Na₅PrW₄O₁₆ in I4₁/a, #88 by DFT-r2SCAN => volume 14 A^3/atom
CdSb₂Br₂ in P-3m1, #164 by r2SCAN+D4 => E_f -0.6 eV atom⁻¹
Na4ZnTeO6 in C2 by DFT-HSE06 => calculated E_gap 4.1 eV
CsTlBi₂S₄ in Pm, #6 by DFT-HSE06 => calculated E_gap 1.7 eV